Simulation summary

At the r²SCAN+rVV10 level, the (001) surface of Co2Ir (Cmcm) (no spin) shows a surface energy of 3.00 J/m2.
At the DFT (r2SCAN) level, magnesium silver antimonide (F-43m) shows a bulk modulus of 66 GPa.
At the DFT (r2SCAN) level, RuTa2 (I4/mmm) shows an energy of formation of -0.34 eV/atom.
At the DFT (r2SCAN) level, B16CoW15 (C2) shows a shear modulus of 197 GPa and a Young's modulus of 499 GPa.
At the hybrid DFT (HSE06) level, HgZn7In8P8S8 (P1) shows an energy of formation of -0.56 eV/atom.
At the DFT (r2SCAN) level, a neutral Se-site vacancy (VSe) in KPrSe4Si (P2_1) (Se-rich) shows a defect formation energy of 2.45 eV.
According to G₀W₀@r²SCAN, ClO3STb (Pnma) (remark: 4f levels left out) has a calculated band gap by G0W0 of 7.94 eV.
At the r²SCAN+rVV10 level, CdSe2Zn (P-4m2) shows a volume of 25.3 Å³/atom.